r²SCAN gives CuYOTe [P4/nmm] a lowest zone-centre optic mode frequency (negative when imaginary) of 50.73 1/cm, an ε∞ (isotropic average) of 7.962 and a zero-frequency electronic refractive index (directional average) of 2.822.